Formula; Symmetry; System; Functional; Remark; Result
Ti2InN; P63/mmc, No. 194; r2SCAN structure; PBEsol + Boltzmann transport with a constant mean free path; the same calculation in r2SCAN missed its lab check; "low-field Hall coefficient R0 for H ∥ a at T = 295 K -3.73 ×10⁻¹⁰ m³/C; low-field ordinary Hall coeff. (295 K, B ∥ c, n-type negative) -3.71 ×10⁻¹⁰ m³/C; ordinary Hall coefficient R0 in the weak-field limit at 295 K, averaged over directions (negative for electron-like carriers) -3.72 ×10⁻¹⁰ m³/C"
tantalum heminitride; P-3m1, No. 164; -; RPBE + Boltzmann transport with electron-phonon scattering; the same calculation in r2SCAN missed its lab check on Hall coefficients for a constant mean free path; "low-field Hall coefficient R0 for H ∥ a at T = 295 K -1.03 ×10⁻¹⁰ m³/C; low-field ordinary Hall coeff. (295 K, B ∥ c, n-type negative) -0.896 ×10⁻¹⁰ m³/C; ordinary Hall coefficient R0 in the weak-field limit at 295 K, averaged over directions (negative for electron-like carriers) -0.987 ×10⁻¹⁰ m³/C; Hall mobility μH limited by electron-phonon scattering (T = 295 K, from orientationally averaged quantities) 5.8 cm² V⁻¹ s⁻¹"